First-principles data

Formula; Symmetry; Theory; Remark; Result; measured
VNiF4; No. 65; r2SCAN+U; -; "maximum local moment m_max 2.26 μ_B; spontaneous magnetization 0.16 T; min(E_non-FM) − EFM -30 meV per magnetic atom"; -
VPS4; No. 12; r2SCAN+rVV10; -; "mass per unit volume 2.83 g/cm3; decomposition energy ΔEd (compound minus competing phases) -8 meV/atom; E_coh 4.14 eV/atom"; -
Hg3Cs2Te2O10; No. 12; HSE06; -; calculated bandgap energy 2.10 eV; -
AgFeOF2; Imma; r²SCAN; -; "mass per unit volume 6.10 g/cm3; decomposition energy ΔEd (compound minus competing phases) 43 meV/atom; E_coh 4.12 eV/atom"; -
ZnYCsTe3; No. 160; an optimally tuned hybrid (PBE-based, with a spin-orbit correction); -; calculated band gap indirectness (E_dir − Eg) from the optimally tuned hybrid 0.12 eV; -
CrAuS2; No. 166; PBE; -; "mass per unit volume 6.78 g/cm3; E_coh 3.85 eV/atom"; -
BeLiH3; No. 2; G₀W₀@r2SCAN, before the exciton; -; one-shot GW bandgap before subtracting the exciton binding energy 7.71 eV; -
PbSb2Te4; No. 166; r²SCAN; -; magnetization M 0.00 μB/atom; -
Sn2Ca2P3; No. 166; r²SCAN; -; magnetization M 0.00 μB/atom; -
β-CuRbC2; -; HSE06; -; ΔHf 0.27 eV/atom; -
FeCoBa2O6; No. 9; r2SCAN+U; -; ΔHf -2.03 eV/atom; -
K3Sb2Cl9; No. 150; HSE06; -; calculated bandgap energy 3.04 eV; -
Y7Te8I5; Imm2; r2SCAN+rVV10; -; ΔHf -1.60 eV/atom; -
FeMg2Sb2; No. 122; r²SCAN; -; calculated direct band gap 0.52 eV; -
MnO2; Pbcn; r²SCAN; -; calculated direct band gap 1.02 eV; MnO2 (β, P42/mnm): band gap = 0.26 eV
Mn2CaO4; No. 70; r²SCAN; -; magnetization M 0.00 μB/atom; -
Ni12H; No. 164; r²SCAN; -; "maximum local moment m_max 0.85 μ_B; spontaneous magnetization 0.77 T; magnitude of the spin polarization at the Fermi level 77 %; min(E_non-FM) − EFM 60 meV per magnetic atom"; -
PtNiTe2; No. 160; r²SCAN; -; ΔHf -0.24 eV/atom; -
cesium lithium tungstate; No. 216; HSE06; -; "calculated direct band gap 5.96 eV; mass per unit volume 4.24 g/cm3; decomposition energy ΔEd (compound minus competing phases) -31 meV/atom"; -
chalcopyrite ZnSiSb2; -; r²SCAN; -; "mass per unit volume 5.10 g/cm3; decomposition energy ΔEd (compound minus competing phases) 45 meV/atom; E_coh 2.84 eV/atom"; -
Li3Be2Al2F13; P312; r²SCAN; -; magnetization M 0.00 μB/atom; -
Co3NiMgO8; No. 166; r²SCAN; the magnetic order is undecided; magnetization M 0.08 μB/atom; -
Co2O5P; No. 74; r2SCAN+U; -; "maximum local moment m_max 2.98 μ_B; spontaneous magnetization 0.13 T"; -
Ra4BiAsO; P4/nmm; r²SCAN; -; V/N 39.0 A^3/atom; -